Calculated properties

## AuBe5-type ZrNi5, neutral Ni_Zr center, 24-atom cell
DFT (PBE) results
net μ_spin per cell: 1.72 Bohr magnetons
highest spin magnetic moment among all atomic sites: 0.281 Bohr magnetons

## ordered Ge0.5Si2.5N4 (No. 6), neutral v_N center (site 3 of 8), 28-atom cell
DFT (PBEsol) results
remark: doubtful
net μ_spin per cell: 0.500 Bohr magnetons
highest spin magnetic moment among all atomic sites: 0.033 Bohr magnetons

## GeSi2N4 (No. 6), neutral v_Ge center (site 1 of 2), 28-atom cell
PBE+D3(BJ) results
net μ_spin per cell: 4 Bohr magnetons
highest spin magnetic moment among all atomic sites: 0.662 Bohr magnetons

## ordered Mg0.5Zn0.5O (No. 156), N_O center (site 1 of 8), 1 in 24
DFT (PBE) results
net μ_spin per cell: 0.997 Bohr magnetons
highest spin magnetic moment among all atomic sites: 0.433 Bohr magnetons

## ordered W0.5Mo0.5S2 (No. 187), Sb_Mo center, 1 in 4
r²SCAN+D3(BJ) results
remark: doubtful
net μ_spin per cell: 0.927 Bohr magnetons

## titanium dioxide (No. 62), Sc_Ti center, 1 in 8
WC results
net μ_spin per cell: 1 Bohr magnetons
highest spin magnetic moment among all atomic sites: 0.132 Bohr magnetons

## Sc2GeSiO7 (No. 8), N_O center (site 3 of 5), 7.14% N
DFT (r2SCAN) results
net μ_spin per cell: 1 Bohr magnetons
highest spin magnetic moment among all atomic sites: 0.579 Bohr magnetons

## willemite-II silicon nitride (No. 220), In_Si center, 1 in 12
DFT (PBE) results
net μ_spin per cell: 0.999 Bohr magnetons
highest spin magnetic moment among all atomic sites: 0.081 Bohr magnetons